We ran HISS on gold at the hafnium position in monoclinic hafnium(IV) oxide in No. 14 (net spin moment: 0 μB for charge -1, 1 μB for charge -2) (remark: the host also self-traps holes; such values missed their lab check) and found that its classical (Franck-Condon) emission energy for radiative hole capture at charge -2 is 2.43 eV and its vertical photoionization energy for hole emission from charge state -1 is 5.48 eV.